At the r²SCAN level, a dilute Cu solute in Hf2TiC3 (P-3m1, No. 164) shows a heat of solution of Cu of 1.94 eV, a heat of solution of Cu at saturation of 1.94 eV, a change of volume by one atom of Cu of 9.2 Å³ and an excess of the heat at saturation over that from the element of 0.00 eV.
According to r2SCAN, against HSE06's band edges, interstitial H in Y3ZnPO3F2 (R-3m, No. 166) has a defect's donor level, below the conduction-band bottom of 2.13 eV, a defect's acceptor level, above the valence-band top of 0.13 eV, a defect's deepest level, from the nearer band edge of 0.13 eV and a formation energy of interstitial H⁺ at the valence-band top of 1.46 eV.
According to HSE06, K3Nb2O6F (I4/mmm, No. 139) has a computed band gap of 2.98 eV.
According to HSE06, hafnium pyroarsenate (Pa-3, No. 205) has a computed band gap of 5.99 eV.
According to r2SCAN+U, Cu5AuGe5BO18 (P1, No. 1) has a largest atomic moment of 0.69 μB, a magnetisation of 0.00 T and a lead of parallel spins over the best other order of -18 meV per magnetic atom.
According to r²SCAN, KNaC2 (Pnma, No. 62) has a density of 1.88 g/cm³, an energy above competing phases of 131 meV/atom and a cohesive energy of 4.19 eV/atom.
At the r²SCAN level, Rb2BeO2 (P2_1/c, No. 14) shows a volume of 18.1 Å³/atom.
According to r²SCAN, the (101) surface of HfMnSi (Pnma) has a surface energy of 2.37 J/m2.
According to r²SCAN, NaNd3SiS7 (P63) has a bulk modulus of 69 GPa.
According to r2SCAN+U, Mn2InTaO6 (R3, No. 146) has an energy of formation of -2.42 eV/atom.
According to HSE06, Nd2Te3O12 (P-3m1, No. 164) (remark: 4f levels left out) has a computed least direct gap of 4.17 eV.
According to r2SCAN+rVV10, arsenic telluride (P-31c, No. 163) has an exfoliation energy of 17.1 meV/Å².
According to r²SCAN, the (331) surface of In2HfBr6 (Fm-3m) (remark: perhaps lowered by a distortion) has a surface energy of 0.05 J/m2.
According to r2SCAN+rVV10, Sr8O7 (P4/mmm) has a bulk modulus of 79 GPa.
According to RPBE, the (001) surface of Mn13Si2 (P-1) (remark: relaxed again to a volume 9% smaller than its try's) has an adsorption energy of N by RPBE of -1.01 eV.
At the r²SCAN level, Ca8Pa7TeF48 (I4mm, No. 107) shows a volume of 21.9 Å³/atom.
At the r²SCAN level, Cu2Au5 (C2/c, No. 15) shows a bulk modulus of 150 GPa.
According to r²SCAN, K2MgSn (P63/mmc) has an energy of formation of -0.24 eV/atom.
According to r²SCAN, the (11-1) face of PbY8Ta3O21 (C2, No. 5) (remark: may be polar) has a surface energy of 1.18 J/m2.
According to HSE06, LiF2 (Pnnm, No. 58) has a computed band gap of 4.05 eV.
According to an estimate of Ce³⁺'s light (r2SCAN+U ΔSCF and a learned potential's force constants, scaled to measurement), C2AS (P2_1, No. 4) has an estimated energy of Ce³⁺'s 5d-4f emission of 3.14 eV.
According to r²SCAN, Gd2Co2I (P63/mmc) has a volume of 23.8 Å³/atom.
At the r2SCAN+rVV10 level, CsY21B28Cl14 (P-3, No. 147) shows a net moment of 0.00 μB/atom.
According to r2SCAN+rVV10, the (100) face of Cu2HgSnTeSe3 (Cm, No. 8) has a surface energy of 0.47 J/m2.